DFT results

V2Si [I4/mmm] by HSE06 (remark: doubtful: it includes the strain energy of another functional's geometry) => E_form -0.55 eV per atom
ZnBi2O4 [C2/m, No. 12] by PBEsol => E_form -1.15 eV per atom
LaYP2 [R-3m] by r2SCAN => E_form -1.84 eV per atom
GeSi8C [R3m, No. 160] by LDA => E_form 0.21 eV per atom